formula; symmetry; system; theory; remark; result
(0001) hexagonal beryllium monoxide surface; P63mc, No. 186; outermost Be atom on one face of a stepped 21.9 Å wurtzite slab, 5.39 Å × 5.39 Å cell, γ = 60°; r²SCAN; may depend on the slab's thickness; "partial charge from Bader analysis 1.72 e; shortest Be-O interatomic distance 1.561 angstrom"
magnesium monoxide; -; pair made of Mg-site Li and a Mg vacancy defect, charge 0, spin 1/2, about C2v symmetry, nucleus: O with 1 O at 1.33 Å, 1 Li at 2.07 Å and 2 Mg at 2.32 Å, with the most spin, mean of 2 alike; HSE; the sign means little, as η is near 1; "¹⁷O quadrupolar coupling constant CQ 15.3 MHz; quadrupolar asymmetry parameter ηQ 0.95"
tetragonal SrTiO3(001) surface with SrO termination, bare to begin with, plus 14.9 adsorbed HF per nm²; -; lateral cell area of 1.21 nm²; r2SCAN+rVV10; a rebuilt layer, which a real surface needn't reach; number of back bonds broken in the simulation cell 40
gallium mononitride; -; Ga-site Re, net charge +1, electron spin 1/2, roughly Cs local symmetry; r2SCAN on HSE06 geometries; -; "net spin magnetization summed over all Ga sites 0.08 electrons; net spin magnetization summed over all N sites 0.20 electrons; net spin magnetization summed over all Re sites 0.71 electrons"
amorphous In-Ga-Zn-O (In:Ga:Zn = 5:1:6); -; "In atom (neighbours O at 2.08, 2.12, 2.13, 2.15 and 2.17 Å; nearest metal Zn at 3.02 Å; 4.37 Å from the defect) at an O vacancy with one H 2.4 Å away (charge 0; as H on metal; the missing O was bonded to 2 In and 2 Zn; the metals nearest to the vacant site are In at 1.8 Å, In at 2.0 Å, In at 2.5 Å, Zn at 2.5 Å and Zn at 2.8 Å)"; LAK on r2SCAN geometries; "a learned potential made the glass; it may ionize in a larger cell; this form is never the stable one in HSE06"; "integrated s spin density within the atom's PAW sphere 0.002 electrons; spin-up minus spin-down p occupancy of the atom's PAW sphere 0.002 electrons; d-orbital spin population in the atom's PAW sphere 0.001 electrons"
O vacancy near the interface of HfO2/SiO2 on Si(110); -; in amorphous SiO2, 0.8 Å from interface 1 with the upper Si(110) face, site coordinated by 2 Si; HISS; "one site in one model; one charge is only metastable; the same calculation in HSE06 missed its lab check"; thermodynamic charge-state transition energy (+2/+1) from the top of the silicon valence band -0.04 eV
amorphous In-Ga-Zn-O (In:Ga:Zn = 1:4:1); -; "Zn atom (neighbours O at 1.90, 1.94, 1.96 and 2.00 Å; nearest metal Ga at 2.88 Å), melt-quench model no. 6, without defects"; r²SCAN; "not checked against measurements; a learned potential made the glass"; initial-state contribution to the Zn 1s binding energy shift from the average over Zn atoms in the defect-free film -0.05 eV
hydroxylated monoclinic ZrO2(-111), with 4.5 bridging OH per nm²; -; C atom (bonded to 3 H and C) of intact adsorbed BuNH2, coverage 0.75 per nm²; PBEsol ΔSCF on r2SCAN+rVV10 geometries; "its lab check passed, but had no case like this; a bond of the surface opens"; C 1s binding energy (referenced to the vacuum level of the adsorbate-free surface, calibrated to one measured line) 289.45 eV
cubic copper; Fm-3m, No. 225; randomly distributed In_Cu substitutional defects, mean over directions with stationary atoms, 5.8 defects for every 100 sites of the host lattice; r2SCAN + Kubo-Greenwood on PBEsol geometries; -; "ρ_res 3.9 micro-ohm cm; residual electrical resistivity normalized by defect concentration 0.68 μΩ cm per % of sites"
near-interface Ga dangling bond (three N neighbours) with an extra H, HfO2 on GaN(0001); -; depth 0.7 Å in the GaN, Ga-polar (0001) face against HfO2, interface 1; HSE; "one site in one model; a lower structure may be missing; a form with H as a separate proton is probably lower; not checked against measurements"; H binding energy (positive if bound) relative to interstitial H 5.1 Å into GaN, Fermi level at the GaN VBM -2.94 eV
Ge–O bond cleavage in GeF3-OGe(OH)3 (a cluster model of GeO2) by HF together with H3O⁺ in aqueous solution; -; 3 extra explicit H2O, [preassociated etchant] = 1 M, associative mechanism; ωB97M-V/SMD//B3LYP-D4; this method missed its lab check; Gibbs free energy of association of the separated reactants into the reactant complex at 25 °C 27.4 kJ/mol
rhombohedral lithium metatantalate; R3c, No. 161; cleavage fracture on (01-12) planes, crystallizing in a LiNbO3-type lattice; r²SCAN; "this method missed its lab check; may depend on the slab's thickness; leaves out plastic flow and lattice trapping"; ideal brittle (Griffith) fracture toughness under mode I loading 0.75 MPa m^0.5
ordered Hf0.5Zr0.5O2; Pc, No. 7; Hf-site W, polar orthorhombic phase, Hf and Zr in alternate (001) planes, charge -1, spin 3/2, about C1 symmetry, nucleus: Zr with 7 O at 2.05 to 2.29 Å, 3.42 Å from the atom with the most spin; PBEsol on HSE06 geometries; "hardly checked against measurements for such a metal; the isotropic part lacks core polarization"; b(⁹¹Zr) (axial hf coupling, A∥ = a + 2b) -0.31 MHz
aluminium nitride; -; pair made of Al-site Ga and Al-site Zr, charge 0, spin 1/2, about Cs symmetry, nucleus: Zr with 5 N at 2.06 to 2.72 Å, part of the defect and with the most spin; PBEsol on HSE06 geometries; "hardly checked against measurements for such a metal; much of the isotropic part may be the PAW potential's error; the isotropic part is numerically unsure by about 3 MHz; the orbital term is left out, and may be large; the isotropic part lacks core polarization"; a_iso(⁹¹Zr) 58.7 MHz
bilayer of GaSe-type Ga2SSe (Se-Ga-Ga-S from the bottom) on SnS2 sliding from AbC AccA to AbC BaaB stacking; -; site order bottom to top, uppercase = anion, coherently strained layers; rev-vdW-DF2; "not checked against measurements; sensitive to the choice of valence shells"; "interlayer binding energy (in AbC AccA stacking) 16.78 meV/Å²; energy barrier to sliding out of AbC AccA stacking 19.65 meV per unit cell; sliding barrier per area out of AbC AccA stacking 1.671 meV/Å^2; sliding barrier out of AbC BaaB stacking 10.92 meV per unit cell; peak shear stress between the layers when sliding away from AbC AccA stacking 357 MPa"
Cl at the coincidence interface of Cu(111) with two sheets of 2H-MoS2; -; one solute atom per 1.04 nm², matched at 19:12 surface cells, rotated by 6.6°, MoS2 strained by -0.2% and -0.2%; RPBE+D4; "the same calculation in r2SCAN missed its lab check; an idealized interface, with no sites tried inside the MoS2"; free-surface minus interface segregation energy per solute atom (Rice-Wang, negative = embrittling), with the solute on the Cu fracture surface -2.52 eV
cubic strontium difluoride; Fm-3m, No. 225; cubic fluorite, shear plane (001), shear direction [100], all other σij = 0; r²SCAN; -; "length of the most stretched F–F bond at 0% shear strain 2.894 angstrom; length of the most stretched F–F bond at 1.4% shear strain 2.895 angstrom; length of the most stretched F–F bond at 3.5% shear strain 2.897 angstrom; length of the most stretched F–F bond at 7% shear strain 2.904 angstrom; length of the most stretched F–F bond at 10.5% shear strain 2.918 angstrom; length of the most stretched F–F bond at 14% shear strain 2.936 angstrom"
interstitial oxygen close to the interface of o-Hf0.5Zr0.5O2(100) with amorphous SiO2; -; 1.0 Å into the amorphous SiO2 from interface 2, bonded to 1 O at charge +2, bonded to 1 Hf + 1 Si at charge -2, Fermi level at the VBM of orthorhombic Hf0.5Zr0.5O2, against O2 molecules; HISS; "one site in one model; includes a wider rearrangement of the stack; the defect moves or rebonds away from this site; its depth differs with its charge; not checked against measurements"; "E_f (q = +2) -5.47 eV; E_f (q = -1) 4.12 eV; E_f (q = -2) 6.16 eV"
reconstructed OH-terminated amorphous InGaZnO4 after substitution of OH by Cl at an areal density of 6.9 nm⁻²; -; recoil ejection of ZnCl from the surface, ZnCl with its bridging ligands kicked collectively along the outward normal, 3 Zn–O + 1 Zn–Cl + 2 Cl–Zn bonds to the surface, Zn depth 1.70 Å below the top atom, cell area 1.16 nm², 0 K; PBEsol on r2SCAN geometries; "not checked against measurements; a learned potential made the glass"; energy to remove a neutral ZnCl fragment to infinity without any relaxation 8.39 eV
W replacing Hf near the interface of amorphous HfO2 on a single WSe2 layer; -; 3.4 Å from interface 1 in a-HfO2, coordinated by 6 O; HSE06+D3(BJ); one site in one model; "total spin magnetisation in charge state -1 1 Bohr magnetons; shortest bond distance from the W atom, to a neighbouring O, charge state -1 1.996 angstrom; atomic charge of W in the intrinsic atomic orbital basis, charge state -1 1.33 e; largest Hirshfeld atomic magnetic moment, on W, in charge state -1 0.94 Bohr magnetons"
initially clean Ta(110) after adsorption of 13.0 Cl atoms per nm²; -; reaction 1/2 Cl2(g) → Cl(surface), lateral cell area of 0.92 nm²; rev-vdW-DF2//r2SCAN+rVV10; r2SCAN+rVV10 missed its lab check; "mean differential reaction energy over the range from zero to this coverage -2.61 eV; average ΔE of reaction over the coverage range from 9.8 per nm² to the present coverage -1.28 eV"
added carbon atom in amorphous Ti42Si8N50; -; avg. over cells, w/o ZPE; r²SCAN; "not checked against measurements; a most stable site has a host atom moved to another place, and a lower one may have been missed; a learned potential made the glass"; solution energy per atom at the lowest-energy site, referenced to diamond -0.62 eV
H/Si0.5Ge0.5(100)-(2×1) at a coverage of one H on each dimer atom; -; etch step (*Ge)2(*SiH)Ge• + HBr(g) → (*Ge)2(*SiH)GeBr + H(g) (the dangling bond taking Br from HBr), periodic slab with a lateral area of 1.22 nm²; RPBE//r2SCAN+rVV10; "r2SCAN+rVV10 missed its lab check on barriers; a lower path may exist; no saddle was found; one random arrangement of the alloy; semilocal DFT tends to lower or remove radicals' barriers"; reaction barrier measured from the adsorbed initial state 0.88 eV
gallium monoarsenide; -; pair made of Ga-site B and an As vacancy defect, net magnetization 0 μB (q = +1), 1 μB (q = 0), metastable geometry for q = 0; DD-r2SCAN; such barriers missed their lab check, and real ones can be far lower; "classical e⁻ capture barrier (CCD curve crossing, q_initial = +1) 0.34 eV; Marcus activation energy for electron capture by the defect in charge state +1 0.08 eV; Marcus barrier for hole capture in charge state 0 0.91 eV"